tetragonal Al2GaScN4 (space group P-42m), -4.5% uniaxial strain along [001], other dimensions held
functional: WC
energy relative to the unstrained cell: 19.62 meV/atom
uniaxial stress, positive in tension: -11.35 GPa

rhombohedral CaMgO2 (space group R-3m), -2.4% biaxial strain in the (0001) plane
functional: DFT-PBEsol
energy relative to the unstrained cell: 12.45 meV/atom
mean in-plane stress, positive in tension: -7.558 GPa

L12-ordered NiPt3, +4.5% shear strain between [110] and [001]
functional: vdW-DF-C09
remark: doubtful
energy relative to the unstrained cell: 10.42 meV/atom

orthorhombic ZnNa2KH5 (space group Immm), -1% biaxial strain in the (001) plane
functional: DFT-PBEsol
energy relative to the unstrained cell: 0.578 meV/atom
mean in-plane stress, positive in tension: -0.741 GPa

tetragonal ZnMgO2 (space group P-4m2), -1.5% biaxial strain in the (001) plane
functional: rigid-ion Morse (force field)
energy relative to the unstrained cell: 1.275 meV/atom
mean in-plane stress, positive in tension: -1.193 GPa

monoclinic PbSn2Ca3Te6 (space group C2/m), +1% biaxial strain in the (001) plane, other dimensions held
functional: DFT-r2SCAN
energy relative to the unstrained cell: 2.138 meV/atom
mean in-plane stress, positive in tension: 1.002 GPa

tetragonal HgK2SiSe4 (space group I-42m), -1.2% uniaxial strain along [001]
functional: vdW-DF2
energy relative to the unstrained cell: 0.808 meV/atom
uniaxial stress, positive in tension: -0.695 GPa

PbSiO3 (space group Pm-3m), -4.5% biaxial strain in the (001) plane
functional: BLYP
energy relative to the unstrained cell: 31.33 meV/atom
mean in-plane stress, positive in tension: -10.97 GPa

Mo3S3Se2Te (space group P3m1), +0.8% uniaxial strain along [1-100]
functional: DFT (LDA)
energy relative to the unstrained cell: 0.666 meV/atom
uniaxial stress, positive in tension: 1.386 GPa

monoclinic PbLi2GeS3Se (space group Cm), -1% biaxial strain in the (010) plane
functional: PET-MAD-S 1.6 (machine-learned potential)
energy relative to the unstrained cell: 1.073 meV/atom
mean in-plane stress, positive in tension: -0.755 GPa

trigonal Pd2LaCaAs2 (space group P-3m1), +3.6% uniaxial strain along [11-20]
functional: HSE12s+SOC
remark: doubtful
energy relative to the unstrained cell: 9.396 meV/atom

tetragonal WCaO4 (space group I41/a), -3% uniaxial strain along [001]
functional: OFR2
energy relative to the unstrained cell: 4.709 meV/atom
uniaxial stress, positive in tension: -3.677 GPa

γ-InSe (space group R3m), -3% biaxial strain in the (0001) plane, other dimensions held
functional: PET-OMat-S+D3(BJ) (machine-learned potential)
energy relative to the unstrained cell: 14.52 meV/atom
mean in-plane stress, positive in tension: -2.899 GPa

tetragonal PdRuTi4 (space group P4/mmm), -3% biaxial strain in the (001) plane, other dimensions held
functional: DFT-PBEsol
energy relative to the unstrained cell: 36.18 meV/atom
mean in-plane stress, positive in tension: -13.55 GPa

trigonal Ge2As2Te5 (space group P-3m1), -0.75% uniaxial strain along [11-20]
functional: vdW-DF-cx
energy relative to the unstrained cell: 0.354 meV/atom
uniaxial stress, positive in tension: -0.558 GPa

tetragonal CuGeP2 (space group I-42d), +2% biaxial strain in the (001) plane
functional: PET-OMat-S (machine-learned potential)
energy relative to the unstrained cell: 3.921 meV/atom
mean in-plane stress, positive in tension: 1.655 GPa

tetragonal Zn2La2AsSbO2 (space group P4mm), +1.6% biaxial strain in the (001) plane
functional: DFT-r2SCAN
energy relative to the unstrained cell: 4.770 meV/atom
mean in-plane stress, positive in tension: 2.316 GPa

cubic Al4N3P (space group P-43m), +2.25% biaxial strain in the (001) plane, other dimensions held
functional: vdW-DF-cx
energy relative to the unstrained cell: 12.50 meV/atom
mean in-plane stress, positive in tension: 6.585 GPa

tetragonal TlCs4Cl5 (space group I4), -2.4% uniaxial strain along [100]
functional: r2SCAN+SOC
energy relative to the unstrained cell: 1.418 meV/atom
uniaxial stress, positive in tension: -0.453 GPa

MgZn4Se2Te3 (space group I-4m2), +2.4% uniaxial strain along [001]
functional: DFT-r2SCAN
energy relative to the unstrained cell: 2.005 meV/atom
uniaxial stress, positive in tension: 1.023 GPa

tetragonal PtS, -0.8% biaxial strain in the (110) plane
functional: GFN1-xTB (tight binding)
remark: doubtful: it relaxed to a cell whose proportions differ from the given one's by over 8%
energy relative to the unstrained cell: 0.709 meV/atom
mean in-plane stress, positive in tension: -0.776 GPa

rock-salt BaO, +2.4% uniaxial strain along [001]
functional: DFT-PBEsol
energy relative to the unstrained cell: 3.652 meV/atom
uniaxial stress, positive in tension: 2.262 GPa

tetragonal AlP (space group P42/mnm), +3% biaxial strain in the (100) plane
functional: DFT (LDA)
energy relative to the unstrained cell: 14.63 meV/atom
mean in-plane stress, positive in tension: 4.009 GPa

rhombohedral Zr3N2 (space group R-3m), -1.2% uniaxial strain along [1-100]
functional: PET-MAD-S 1.6 (machine-learned potential)
energy relative to the unstrained cell: -0.570 meV/atom
uniaxial stress, positive in tension: -0.879 GPa